Computed values

| Crystal | Space group | System | Theory | Result |
|---|---|---|---|---|
| LiInTe2 | P3m1 | (11-20) facet, thickness t = 9.0 Å | HSE06+D3(BJ) | ionization potential 6.06 eV |
| Nb3W3C5 | Cm | - | PBEsol | energy of formation -0.31 eV per atom |